Formula	Case	Theory	Remark	Result
OH-terminated amorphous HfO₂ (6.7 OH nm⁻²)	reaction Hf(NMe2)4 → HfC8H24N4(H)* (in which the surface's O-H bond parts, with what it took from the surface in brackets; Hf(NMe2)4 = tetrakis(dimethylamido)hafnium) at a full inhibitor layer of butanoic acid (bound by nPrCOOH + OH* → C4H7O2* + H2O; 5.0 per nm²), 1.19 nm² cell	rev-vdW-DF2//r2SCAN+rVV10	not checked against measurements; a higher saddle may lie on the way; a surface atom is drawn up, over an unknown barrier; an unconfirmed saddle; one patch of a glass that a learned potential made	transition-state energy (relative to the separated reactants) 2.58 eV; activation barrier (from the adsorbed state) 3.20 eV
pristine W(110)	reaction HfCl4 → HfCl3* + Cl* at a full inhibitor layer of (tert-butyl)(dimethylamino)dimethylsilane (bound by SiMe2(tBu)(NMe2) → SiC8H20N* + ½ H2; 2.0 per nm²), 1.48 nm² cell	r2SCAN+rVV10	not checked against measurements; from a constrained structure, not a true saddle; the inhibitors move aside, over an unknown barrier; the top may be a constrained point on the way into the layer	transition-state energy (relative to the separated reactants) 1.05 eV; shift of the transition-state energy by the inhibitor (inhibited less uninhibited surface, each at its best site) 4.07 eV
Si(100)-(2×1), with one NH2 and one H on each dimer, and every NH2 on the same side of the row	reaction [C4H9S]* + Ru(EtCp)2 → EtCp* + [C4H9S]Ru(EtCp) (Ru(EtCp)2 = bis(ethylcyclopentadienyl)ruthenium) at a full inhibitor layer of butanethiol (bound by BuSH + NH2* → C4H9S* + NH3; 3.4 per nm²), 1.18 nm² cell	optB88-vdW//r2SCAN+rVV10	not checked against measurements; from a constrained structure, not a true saddle	transition-state energy (relative to the separated reactants) 3.91 eV; activation barrier (from the adsorbed state) 4.81 eV
pristine Ru(0001)	reaction Al(iBu)3 → Al(iBu)2* + iBu* (Al(iBu)3 = triisobutylaluminium) at a full inhibitor layer of butanethiol (bound by BuSH → C4H9S* + ½ H2; 5.7 per nm²), 1.57 nm² cell	rev-vdW-DF2//r2SCAN+rVV10	not checked against measurements; a surface atom is drawn up, over an unknown barrier; the top may be a constrained point on the way into the layer	transition-state energy (relative to the separated reactants) 6.93 eV